Simulation summary

[r²SCAN] La₃Zr₇Ir₄ (C2/m): bare intraband plasma frequency ħω_p = 2.23 eV, lowest principal unscreened plasma frequency = 2.07 eV, lowest plasmon frequency = 13.62 eV, localized surface plasmon resonance quality factor −ε1/ε2 at 633 nm = 0.14, solar energy absorption of an opaque layer = 42 %, visible light transmittance of a 10 nm film = 26 %